Calculated properties

With r2SCAN+D3(BJ), we obtain for LaFBrI (R3m, no. 160) a V/N of 29.2 Å³/atom.